DFT results

[harmonic transition-state theory on rev-vdW-DF2] step from cyclo[CCH₂CH₂CCHCH₂CHCH]* and O* (initial state) to cyclo[CCCH₂CH₂CCHCH₂CH]* and OH* (final state) on the Ir(100) facet (remark: this method missed its lab check on barriers): log10 of the site-normalized forward rate constant in s⁻¹ at unit coverages, 200 °C = 4.1, log10 of the site-normalized forward rate constant in s⁻¹ at unit coverages, 300 °C = 5.8, log10 of the site-normalized forward rate constant in s⁻¹ at unit coverages, 400 °C = 6.9, base-10 logarithm of the per-site reverse rate constant in s⁻¹ at 300 °C and unit coverages = 1.8
[PBEsol] W substituting for Al at the Σ5 (210)[001] symmetric tilt grain boundary in CsCl-type RuAl, 0.84 solute atoms per nm² (remark: not checked against measurements; the solute's site lies off the boundary plane): minimum E_seg with respect to an equivalent bulk RuAl site (negative if bound) = 0.07 eV
[r2SCAN with HSE06 band edges] cubic STO, Arᵢ center (remark: the carriers may be the host's own; a lower state may be missing; the guest may have taken a host atom's site; the host's gap is unsure; the carriers probably lie mostly on the host's atoms): (2+/0) charge transition level above the VBM = 1.83 eV, (2+/0) charge transition level below the CBM = 1.50 eV
[harmonic transition-state theory on r2SCAN+rVV10//rev-vdW-DF2] dissociation of adsorbed HCOOH into adsorbed COOH and H on C₂H₅-precovered Ru(0001) (4.9 C₂H₅ per nm²), 1.02 nm² of surface per periodic cell (remark: the same calculation in rev-vdW-DF2 missed its lab check on clean surfaces' barriers; the layer has a lower arrangement that the search missed; the search may have missed a lower arrangement of the layer; the barrier may be far too high, as the top wasn't joined to the reactant; any barrier to entering the layer is left out; no saddle, as the path falls straight to the products): log10(reaction probability per collision from the gas) at 300 °C, site blocking by the layer ignored = 0.0
[HSE06 (relaxed in HSE06)] H_i defect in amorphous Sn-Zn oxide, cation ratio Sn:Zn = 1:2, structure 5, 154 atoms per cell, E_F = E_C, μ = ½E(H₂) (remark: a learned potential made the glass; the activation energy is too high, to judge by measurements on In-Ga-Zn oxides): E_form,min + E_mig (long-range), charge +1 = 0.22 eV
[rev-vdW-DF2//r2SCAN+rVV10] bare m-ZrO₂(-111), reaction Sn(NMe2)4 → Sn(NMe2)3* + NMe2* (dissociative adsorption), calculated in a cell of 1.33 square nanometers (remark: r2SCAN+rVV10 missed its lab check on barriers): transition-state energy above the adsorbed reactants = 0.32 eV, E(TS) − E(separated reactants) = -2.46 eV, backward energy barrier = -0.01 eV, overall activation energy (maximum energy increase from any state to any later state) = 0.33 eV
[r2SCAN on HSE06 geometries] zinc blende gallium(III) arsenide (F-43m), Au(Ga) center, charge 0, spin 1, about C3v symmetry, nucleus: As with 4 Ga at 2.45 Å, 6.26 Å from the atom with the most spin, mean of 3 alike (remark: the ground state is unsure; sensitive to the k-mesh): quadrupole coupling constant e²qQ/h of ⁷⁵As = -2.86 MHz, spin density integrated over the atom's Voronoi cell = 0.022 electrons
[HSE06] β-silicon nitride, V(N)-B(Si) pair, N site type: 3 × Si at mean 1.73 Å, spin polarization 0 μB at q = 0 and 1 μB at q = -1 (remark: one charge is never the lowest (negative U); such energies were too low in their lab check): classical (Franck-Condon) emission energy for radiative electron capture at charge 0 = 0.16 eV, vertical absorption energy for exciting an electron from the defect at charge -1 to the conduction band = 1.81 eV, photon energy of vertical emission on hole capture at charge -1, if radiative = 3.96 eV, vertical photoionization energy for hole emission from charge state 0 = 5.61 eV
[r²SCAN] IGZO (InGaZnO₄), O PKA, layered Ga/Zn-ordered structure (b < a < c), PKA bonded to 3 In and 1 Zn, 182-atom supercell at 0 K, recoil about 3° off [100], 60° from aiming at a bonded neighbour, passing 0.9 Å from the In atom 3.9 Å ahead, one trajectory after a 14.3 eV recoil (remark: not checked against measurements; may depend on the k-points and the cell's size): total formation energy of the relaxed residual defects = 6.14 eV
[HSE06-D3//r2SCAN+rVV10] C2H6 adsorbed on GaN(0001), with OH on three in four of the top Ga atoms and H2O on the rest, coverage 0.95 per nm², intact (remark: not checked against measurements; the slab has an unscreened polarization field; the surface is metastable, as it has a lower form): adsorption energy (negative if bound) = -0.23 eV
[HSE06] monoclinic hafnia, W(Hf)-S(O) pair, charge 0, spin 1, on the O site with 3 Hf at a mean 2.08 Å, about C1 symmetry, nucleus: Hf with 6 O at 2.03 to 2.34 Å and 1 S at 2.39 Å, 4.4 Å from the atom with the most spin (remark: hardly checked against measurements for such a metal; the isotropic part lacks core polarization): ¹⁷⁷Hf A-tensor eigenvalue of smallest magnitude = 10.2 MHz, hafnium-177 hyperfine interaction tensor eigenvalue with the middle absolute value = 10.6 MHz, ¹⁷⁷Hf principal hyperfine coupling constant (largest in magnitude) = 12.7 MHz
[DD-PBE0 on HSE06 geometries] HZO (HfZrO₄) (Pc), V(O)-Y(Zr) pair, polar orthorhombic phase, Hf and Zr in alternate (001) planes, charge +2, spin 1/2, on the O site with 1 Hf and 2 Zr at a mean 2.11 Å, about C1 symmetry, nucleus: Hf with 7 O at 2.07 to 2.24 Å, 2.11 Å from the atom with the most spin (remark: the isotropic part lacks core polarization): isotropic hyperfine coupling constant of ¹⁷⁷Hf = -15.2 MHz, dipolar ¹⁷⁷Hf hyperfine coupling constant T (A∥ = a_iso + 2T) = -0.35 MHz